Ir replacing Mg (Ir_Mg) in rutile MgF2 was studied in r2SCAN with HSE06 band edges (remark: a charge may not be stable), where its lower end of the stable charge-state range equals -3 e. Within DD-RSH-CAM, Bi on Al's site in α-AlF3 (remark: a further charge may be stable) is found to have a lower end of the stable charge-state range of -4 e.